DFT results

According to r²SCAN ΔSCF on r²SCAN+rVV10 geometries, a surface Rh atom (bonded to 9 Rh, and to Co of the adsorbate; level with the adsorbate-free surface's top heavy atom; one of 3 alike) beside the adsorbed product of the step Co(C5H5)(CO)* → Co(C5H5)* + CO* (earlier: CoCp(CO)2 dissociates at its bond to CO) on bare (111)-oriented rhodium surface (coverage = 1.01/nm2) (remark: its lab check passed, but had no case like this; may be in another magnetic state; the product may have lower forms) has an EB(Rh 3d5/2) (EF = 0, calibrated to one experimental line) of 306.95 eV, a Rh 3d5/2 binding energy shift relative to the substrate peak of -0.27 eV, a Rh 3d5/2 initial-state shift vs. the substrate line of -0.31 eV and a final-state term of ΔEB(Rh 3d5/2) relative to the substrate peak of 0.04 eV.